Calculated properties

At the B3LYP-D4/C-PCM level, the intermediate in the aqueous cleavage of the B-O bond of B(OH)2-OSi(OH)3 (a cluster model of borosilicate glass) by HF2⁻ (4 further explicit waters, etchant at 1 mol/L, associative path; at this point: adduct) shows a boron–oxygen separation along the bond to the leaving group of 1.460 Å, a boron–fluorine distance in the new bond of 1.452 Å and a bond angle between the newly attached and departing groups of 109 °.